Computed values

Calculations on YInP2 (space group P3m1) with HSE06 yield a calculated Eg of 1.34 eV.